According to r²SCAN, Au substituting for Rh (Au_Rh) in Ir9Nb2Rh (P4/mmm) (1-in-4 replacement) has a DOS within ~0.4 eV of EF of 0.703 states/eV per atom.

At the BEEF-vdW level, Pd substituting for Ru (8-fold site) in WRu5Si4 (P4/mmm) (10% Pd) shows a DOS within ~0.4 eV of EF of 0.378 states/eV per atom.

At the WC level, PdNiGe (P4/nmm) shows a DOS within ~0.4 eV of EF of 0.231 states/eV per atom.

According to r2SCAN-L, ZrTiSe4 (P2/m) has a DOS within ~0.4 eV of EF of 0.220 states/eV per atom.

At the r²SCAN level, 3R-NbSe2 (R3m) shows a DOS within ~0.4 eV of EF of 0.712 states/eV per atom.

According to GGA-PBEsol, IrNpSn (P-62m) has a DOS within ~0.4 eV of EF of 2.125 states/eV per atom, a spin polarisation of the electronic states near the Fermi level of 82.36 % and a maximum local spin moment of 3.257 Bohr magnetons.

According to r²SCAN, MnO8V2W (Cmmm) has a DOS within ~0.4 eV of EF of 0.298 states/eV per atom, a spin polarisation of the electronic states near the Fermi level of 99.00 % and a maximum local spin moment of 4.081 Bohr magnetons.

According to HSE, Ag6Mg8Sn (R-3) has a DOS within ~0.4 eV of EF of 0.303 states/eV per atom.

According to r2SCAN+SOC, C2Nb3 (R-3c) has a DOS within ~0.4 eV of EF of 0.420 states/eV per atom.

According to r²SCAN, As substituting for Ge (As_Ge) in GeNi7P2Sb2 (I4/mmm) (1-in-4 replacement) has a DOS within ~0.4 eV of EF of 0.446 states/eV per atom.

At the r2SCAN+rVV10+SOC level, Ga3InN2Sb2 (C2) shows a DOS within ~0.4 eV of EF of 0.143 states/eV per atom.

According to GGA-PBEsol, Cr2O6ScV (R3) has a DOS within ~0.4 eV of EF of 0.370 states/eV per atom, a spin polarisation of the electronic states near the Fermi level of -84.04 % and a maximum local spin moment of 2.335 Bohr magnetons.